crystal	method	interfacial work of separation [J/m²]	shortest film–substrate distance [Å]	contact potential [eV]
trigonal zirconium ditelluride (0001)/hexagonal lanthanum(0001) junction	r2SCAN+rVV10	1.80	3.17	1.63